DFT results

crystal & symmetry & functional & result \\
\hline
VRhGe & F-43m & DFT-LDA & VRH shear modulus G 63.73 GPa; polycrystalline Young's modulus (Hill) 172.7 GPa; C11 258.6 GPa; C12 167.9 GPa; C44 80.05 GPa \\
cubic Ni$_{7}$Hg & Fm$\bar{3}$m & r²SCAN & lowest zone-center optical phonon frequency (negative if imaginary) 85.63 1/cm \\